Mo at the (10-12)[1-210] symmetric tilt grain boundary in hcp Ru, substituted for Ru, areal solute concentration 2.92 atoms/nm² by r²SCAN + Landauer transport (remark: this method missed its lab check on pure metals' clean boundaries; may not be converged) → change in specific resistance relative to the clean grain boundary -0.006 fΩ m², RA product 0.538 fΩ m², R̄ 48.4 %, G/A (Landauer) 0.8980 ×10¹⁵ S/m²
C at the Σ7 (321) symmetric tilt boundary with a [-111] tilt axis in fcc iridium, interstitial segregant, 3.62 atoms/nm² of boundary by PBEsol + spin-orbit coupling + Landauer transport (remark: the same calculation in r2SCAN missed its lab check on pure metals' clean boundaries; the functionals differ widely on the added resistance; may not be converged) → change in specific resistance relative to the clean grain boundary -0.042 fΩ m², RA product 0.701 fΩ m², R̄ 57.3 %, G/A (Landauer) 0.8163 ×10¹⁵ S/m²
P at the Σ9 (221)[1-10] symmetric tilt boundary in face-centred cubic Rh, interstitial segregant, 2.31 atoms/nm² of boundary by PBEsol + Landauer transport (remark: the same calculation in r2SCAN missed its lab check on pure metals' clean boundaries; may not be converged) → change in specific resistance relative to the clean grain boundary 0.077 fΩ m², RA product 0.484 fΩ m², R̄ 52.1 %, G/A (Landauer) 1.075 ×10¹⁵ S/m²
Σ = 13 (320)[001] symmetrical tilt grain boundary decorated with manganese in face-centred cubic Cu, substituted for Cu, areal solute concentration 4.34 atoms/nm² by PBEsol + Landauer transport (remark: the same calculation in r2SCAN missed its lab check on pure metals' clean boundaries; what a magnetic solute adds depends strongly on the functional; may not be converged) → change in specific resistance relative to the clean grain boundary 0.153 fΩ m², RA product 0.268 fΩ m², R̄ 23.8 %, G/A (Landauer) 0.8882 ×10¹⁵ S/m²
N at the symmetric Σ5 (310)[001] tilt GB in Mo (bcc), interstitial segregant, 6.37 atoms/nm² of boundary by LAK + Landauer transport (remark: the same calculation in r2SCAN missed its lab check on pure metals' clean boundaries) → change in specific resistance relative to the clean grain boundary 0.412 fΩ m², RA product 1.11 fΩ m², R̄ 56.9 %, G/A (Landauer) 0.5106 ×10¹⁵ S/m²
CsCl-type NiAl Σ3 (112)[1-10] symmetric tilt boundary with S replacing Ni, solute concentration per unit boundary area: 1.24 nm⁻² by PBEsol + Landauer transport (remark: the same calculation in r2SCAN missed its lab check on pure metals' clean boundaries; may not be converged) → change in specific resistance relative to the clean grain boundary 0.241 fΩ m², RA product 0.522 fΩ m², R̄ 35.4 %, G/A (Landauer) 0.6787 ×10¹⁵ S/m²
copper replacing aluminum at a Σ9 (221)/[1-10] symmetrical tilt grain boundary in RuAl with the CsCl structure, solute concentration per unit boundary area: 1.25 nm⁻² by r²SCAN + Landauer transport (remark: this method missed its lab check on pure metals' clean boundaries; may not be converged) → change in specific resistance relative to the clean grain boundary 0.092 fΩ m², RA product 0.942 fΩ m², R̄ 56.5 %, G/A (Landauer) 0.5998 ×10¹⁵ S/m²